We ran HSE06 on HgGaAlGeP4 (space group P21) (temperature: 300, grain: 50) and found that its mean lattice thermal conductivity with one isotope of each element at 300 K by the Boltzmann equation in HSE06 is 11.08 W/(m K), its share of the heat-carrying phonons' scattering that is by four-phonon collisions at 300 K by the Boltzmann equation in HSE06 is 11.7 %, its free path beyond which half of the heat is carried at 300 K by the Boltzmann equation in HSE06 is 558.0 nm and its share of the lattice thermal conductivity in HSE06 at 300 K that is left in grains of 50 nm is 23 %.